Computed values

According to r²SCAN, LiAg2VS4 (P-42m) has a theoretical band gap of 0.85 eV. At the HSE level, the potassium lithium silver sulfide KLi2Ag3S3 (P63/mcm) shows a theoretical least direct gap of 1.80 eV. According to r2SCAN+U, Mn3Cr2Si3O12 (Ia-3d) has an energy of formation of -2.63 eV per atom. According to r2SCAN+U+rVV10, the rubidium titanium chloride RbTiCl3 (C2/m) has a volume of 26.2 Å³ per atom. At the PBEsol+U+V (U and V by linear response) level, CoS2O7 (C2) shows a largest moment of an atom by PBEsol+U+V of 2.66 μB. According to r²SCAN, MnCo3B2 (Fmm2) has a net moment of 1.10 μB per atom. At the GGA-PBE level, Na3(SO4)Br (R3m) shows a volume of 18.4 Å³ per atom. At the r2SCAN+rVV10 level, MnLiGeF7 (C2) shows a net moment of 0.00 μB per atom.